Calculated properties

| Compound | Symmetry | System | Method | E$_{pl}$ of the lowest plasmon mode (best-conducting or average polarization) [eV] |
|---|---|---|---|---|
| rhombohedral Pt$_4$Sb$_3$Sn$_6$Te$_3$ | No. 146 | wavelength: 633, thickness: 10 | r2SCAN, for the best-conducting or the mean polarisation | 15.43 |
| orthorhombic Hf$_4$Ir$_3$Ni | No. 38 | wavelength: 633, thickness: 10 | r2SCAN, for the best-conducting or the mean polarisation | 15.91 |